Ti3B2Si (P63/mmc, no. 194) by GGA-PBE => density of states within about 0.4 eV of the Fermi level 0.584 states/eV per atom
α-molybdenum ditelluride, S_Te, 1 out of 16 by rev-vdW-DF2 => substitution energy -0.99 eV
NiCuAl2 (Cm), Fe substituting for Cu, 11.1% Fe by r²SCAN => density of states within about 0.4 eV of the Fermi level 0.271 states/eV per atom, spin polarisation near the Fermi level -8.95 %, net spin moment of the cell 1.704 μB, largest spin moment on one atom 1.799 μB
AlBN2 (Pmc21) by r²SCAN => lattice constant a 2.824 Å, lattice constant b 5.004 Å, lattice constant c 4.553 Å